Calculated properties

Formula; Space group; Theory; Result; observed
hexagonal Zr₆FeAl₂; P6̄2m, No. 189; r²SCAN; "crystallographic density D_x 5.98 g cm⁻³; formation energy ΔE_cp relative to the most competing phases 40 meV atom⁻¹; atomization energy per atom 5.37 eV per atom; electronic DOS g(E_F) 0.97 per eV per atom"; -
Fe2Au5As3; Fmmm; r2SCAN+rVV10; "crystallographic density D_x 12.36 g cm⁻³; formation energy ΔE_cp relative to the most competing phases 250 meV atom⁻¹; atomization energy per atom 3.64 eV per atom; electronic DOS g(E_F) 0.33 per eV per atom"; -
rhombohedral V₂Mn₂C₃; R3̄m, No. 166; r²SCAN; "crystallographic density D_x 6.17 g cm⁻³; formation energy ΔE_cp relative to the most competing phases 44 meV atom⁻¹; atomization energy per atom 5.86 eV per atom; electronic DOS g(E_F) 0.46 per eV per atom"; -
rutile HfO₂; -; r2SCAN+rVV10; "crystallographic density D_x 9.34 g cm⁻³; atomization energy per atom 7.94 eV per atom"; HfO2 (phase not stated): density 10.2 g/cm³, cohesive energy 7.815 eV per atom (heats of formation)